When a germanium atom occupying an indium lattice site (Ge$_{In}$) (next to 1 As and 3 P) in As5 Ga4 In2 P1 [P3m1] (on 1 of 8 sublattice sites) is calculated with r²SCAN+rVV10, the calculated energy gap between occupied and unoccupied states is 0.000 eV.
We ran DFT-LDA on Cu2Ga6AsP3Te4 [Fmm2] and found that its calculated band-gap energy is 0.21 eV.
When a neutral helium interstitial defect (He$_{i}$) in Cr5 Cs1 S8 [C2/m] (28-site supercell) is calculated with DFT (r2SCAN) (remark: not the ground state), the M$_{tot}$ per cell is 30 μB and the maximum spin magnetic moment on a single atom is 2.932 μB.
We ran hybrid DFT (HSE06) on the (11-20) surface of Li2BaSrBi2 [P-3m1] (4.9 Å film) and found that its calculated direct band gap is 1.005 eV.
We ran mBJ on Bi substituting for Sn in BeSnPAs [I212121] (1 in 10) and found that its M$_{tot}$ per cell is 1 μB and its maximum spin magnetic moment on a single atom is 0.130 μB.
We ran hybrid DFT (HSE06) on the (11-20) surface of CaHgBr2 [R-3m] (10.4 Å film) and found that its valence band maximum below the vacuum level is 5.74 eV.
We ran optB88-vdW on a slab cut parallel to the (110) plane of Mo1 Nb1 W1 (t$_{film}$ ≈ 8 Å, surface ∥ parent {10-10}_hex, Al replacing the outermost W) and found that its WF is 4.20 eV.
When a (1 1 1)-oriented Al2 O1 Sc6 surface [Fm-3m] (10.1 Å thin film) is calculated with DFT (r2SCAN), the average DOS within approximately ±0.2 eV of the Fermi level is 1.181 states/eV per atom.
When C1 Mo2 N1 Ta2 [P-3m1] is calculated with DFT (r2SCAN), the lattice parameter a is 3.098 Å, the cell parameter along the c axis is 9.430 Å, the ρ is 12.28 g/cm³, the mean nearest-neighbor separation is 2.142 Å and the shortest interatomic distance d$_{min}$ is 2.108 Å.
We ran hybrid DFT (HSE06) on Sn substituting for Nb in Ca2Nb2O7 [Fd-3m] (1 in 8) (remark: doubtful: it includes the strain energy of another functional's geometry) and found that its substitution energy E$_{sub}$ is 5.72 eV.
We ran DFT (r2SCAN) on a (1 1 0)-oriented Co1 Ir2 Zn1 surface [P4mm] (5.7 Å thin film) (remark: doubtful) and found that its WF is 4.99 eV.
When a 2D sheet of I1 Sc1 Te1 [P3m1] (thickness 1 layer) is calculated with r²SCAN+D3(BJ), the calculated direct band gap is 2.095 eV.
We ran TASK on a (11-20)-oriented C1 Cr2 N3 Ti2 surface [R-3m] (7.4 Å thin film) (remark: doubtful) and found that its WF is 3.55 eV.
When N2 O1 Zr8 [C2/m] is calculated with DFT (PBEsol), the average DOS within approximately ±0.4 eV of the Fermi level is 0.631 states/eV per atom.
We ran DFT (r2SCAN) on a (1 0 0)-oriented ordered Ga$_{0.6}$Al$_{0.4}$Sb surface [C2] (4.8 Å thin film) and found that its CBM depth below vacuum is 4.46 eV.
When the (101) surface of ThAsS [P4/nmm] (7.2 Å film) is calculated with SG4, the WF is 4.16 eV.